At the DD-PBE0 on HSE06 geometries level, the P_{C}–B_{C} pair in 4H-SiC (4H polytype, charge +1, spin 1/2, on the quasi-cubic site of C and the quasi-cubic site of C, about C1 symmetry, nucleus: Si with 2 C at 1.84 to 1.85 Å, 1 B at 1.93 Å and 1 P at 2.17 Å, 1.93 Å from the atom with the most spin) shows a Voronoi atomic spin population ρ of 0.043 electrons.

At the r2SCAN on HSE06 geometries level, the H_{i}–Y_{Hf} pair in HfO2 (#29) (charge -1, spin 1/2, about C1 symmetry, nucleus: Hf with 7 O at 2.01 to 2.27 Å and 1 H at 2.18 Å, 2.18 Å from the atom with the most spin) (remark: this charge is never the stable one; the electron may be partly the host's own) shows a Voronoi atomic spin population ρ of 0.062 electrons.

At the r2SCAN on HSE06 geometries level, Ti_{i} in diamond cubic Si (#227) (charge 0, spin 1, about C3v symmetry, nucleus: Si with 4 Si at 2.36 Å, 5.96 Å from the atom with the most spin, mean of 3 alike) (remark: the ground state is unsure) shows a Voronoi atomic spin population ρ of 0.000 electrons.